SrAlSiN3 in P2_1 was studied in phonons at Γ and the response to a field (r2SCAN), where its static dielectric constant used in AMSET equals 11.9 and its effective polar optical phonon energy equals 64 meV.

Within phonons at Γ and the response to a field (r2SCAN+rVV10), Rb2HgSnTe4 in I-42m is found to have a static dielectric constant used in AMSET of 11.3 and an effective polar optical phonon energy of 15 meV.